Compound  Space group  Case  Theory  Result  measured
zinc-blende boron monophosphide  -  ε$_{biax}$ = -4.5% in the (111) plane  PBE0  calculated band gap 2.10 eV  unstrained BP (adamantine, F-43m): band gap 2.0 eV (300 K)
ReS2Se2V  P3m1  on the lattice of TaReS2Se2  TPSS  spin polarisation near the Fermi level -21.22 %; largest spin moment on one atom 0.603 μB  -